First-principles data

With r²SCAN, we obtain for La2S2Se (space group Immm) a cell length a of 4.338 Å, a b-axis length of 5.568 Å, a c of 13.84 Å, a density of 4.182 g/cm³, a mean NN distance of 2.909 Å and a mean interatomic distance between selenium and its 4 nearest neighbouring atoms of 3.063 Å. Calculations on tin monosulfide (SnS) (space group Cmc21) (at 1 gigapascals) with r²SCAN+rVV10 yield a cell length a of 3.979 Å, a b-axis length of 11.33 Å, a c of 4.242 Å, a density of 5.236 g/cm³, a mean NN distance of 2.601 Å and a minimum first-shell distance around Sn of 2.601 Å. Experimentally, SnS (herzenbergite, Pnma) at ambient pressure has a density of 5.2 g/cm³ (from X-ray cell). Calculations on zinc metavanadate (ZnV2O6) (space group C2) (-1.5% (100) biaxial strain) with GGA-PBEsol (remark: doubtful) yield a cell length a of 9.382 Å and a longest O–neighbour distance in the first coordination sphere of 2.006 Å. Calculations on Al3GaSb3As (space group Pmm2) (+0.75% (100) biaxial strain) with HSE06 yield a cell length a of 4.262 Å, a b-axis length of 8.626 Å, a c of 6.074 Å, a density of 4.394 g/cm³, a mean NN distance of 2.582 Å and a minimum first-shell distance around As of 2.495 Å. With r²SCAN, we obtain for Li2NaBrI2 (space group I4/mmm) (at 4 gigapascals) a cell length a of 4.040 Å, a c of 17.34 Å, a density of 4.348 g/cm³, a mean NN distance of 2.787 Å, a minimum first-shell distance around I of 2.867 Å and a longest I–neighbour distance in the first coordination sphere of 3.007 Å. Calculations on TiV2Ru (space group F-43m) (at 3 GPa) with r²SCAN yield a cell length a of 6.018 Å, a density of 7.644 g/cm³, a mean NN distance of 2.606 Å, a minimum first-shell distance around V of 2.606 Å, a longest V–neighbour distance in the first coordination sphere of 2.606 Å and a volume strain εV of -1.387 %. With r²SCAN+D3(BJ), we obtain for LaFAt2 (space group R3m) a cell length a of 4.318 Å, a c of 24.54 Å, a density of 7.265 g/cm³, a mean NN distance of 2.954 Å and a mean interatomic distance between lanthanum and its 3 nearest neighbouring atoms of 2.493 Å. Calculations on K2HfH6 (space group P-62m) (+1.5% biaxial strain in the (0001) plane) with r²SCAN yield a cell length a of 6.412 Å, a c of 3.249 Å, a density of 3.771 g/cm³, a mean NN distance of 2.152 Å, a minimum first-shell distance around K of 2.689 Å and a longest K–neighbour distance in the first coordination sphere of 2.761 Å. Calculations on HgCd2STe2 (space group Imm2) with r²SCAN yield a cell length a of 4.506 Å, a b-axis length of 4.508 Å, a c of 18.82 Å, a density of 6.190 g/cm³ and a mean NN distance of 2.711 Å. With r²SCAN, we obtain for In2MgSeSTe2 (space group P1) a cell length a of 6.059 Å, a b-axis length of 6.209 Å, a c of 7.283 Å, a density of 4.630 g/cm³ and a mean NN distance of 2.590 Å. Calculations on Pd2WTi3 (space group Cmmm) with r²SCAN yield a cell length a of 4.427 Å, a b-axis length of 13.15 Å, a c of 3.215 Å, a density of 9.585 g/cm³, a mean NN distance of 2.695 Å and a minimum first-shell distance around Pd of 2.739 Å. With r²SCAN, we obtain for magnesium boron nitride (Mg3BN3) (space group P4/mmm) a cell length a of 3.077 Å, a c of 7.846 Å, a density of 2.811 g/cm³, a mean NN distance of 1.749 Å, a minimum first-shell distance around Mg of 2.016 Å and a longest Mg–neighbour distance in the first coordination sphere of 2.248 Å. As measured, Mg3BN3 (hexagonal, Mg3BN3(I), low-pressure phase, P63/mmc) has a density of 2.39 g/cm³. With r²SCAN, we obtain for Li6PO5I (space group F-43m) a cell length a of 8.405 Å, a density of 3.127 g/cm³ and a mean NN distance of 1.874 Å. With r²SCAN, we obtain for Rb4SSe (space group P4/mmm) (-0.5% biaxial strain in the (001) plane) a cell length a of 5.561 Å, a c of 7.950 Å, a density of 3.059 g/cm³, a mean NN distance of 3.396 Å, a minimum first-shell distance around Rb of 3.386 Å and a longest Rb–neighbour distance in the first coordination sphere of 4.087 Å. With HSE06, we obtain for palladium diphosphide (PdP2) (space group C2/c) (-2.4% uniaxial deformation along [001]) a cell length a of 6.932 Å, a b-axis length of 5.864 Å, a c of 5.718 Å, a density of 5.645 g/cm³, a mean NN distance of 2.236 Å and a minimum first-shell distance around P of 2.199 Å. Experiment gives unstrained PdP2 (monoclinic, C2/c) a density of 5.631 g/cm³ (single crystal, X-ray density, single-crystal X-ray diffraction). Calculations on Ga2InMg9 (space group P4/mmm) with r²SCAN yield a cell length a of 4.344 Å, a c of 13.15 Å, a density of 3.167 g/cm³ and a mean NN distance of 3.045 Å.